## Cu: the Cu(111) surface with 3 O and 3 H added, structure 75ffc4
PBEsol results
energy relative to the starting structure: -0.25 eV

## ZrO2: monoclinic ZrO2 with 1 N, 1 Ti and 1 H added, and 1 Zr removed, in charge state −2, structure 97c8fd
PBEsol results
energy relative to the starting structure: -1.79 eV

## Ru: the Ru(0001) surface with 1 N, 1 O, 1 Ru and 1 H added, structure 559aeb
PBEsol results
energy relative to the starting structure: 1.16 eV

## Si: the Si(001) surface with 1 Cl, 1 Ge and 3 Si added, structure 080e45
PBEsol results
energy relative to the starting structure: -0.48 eV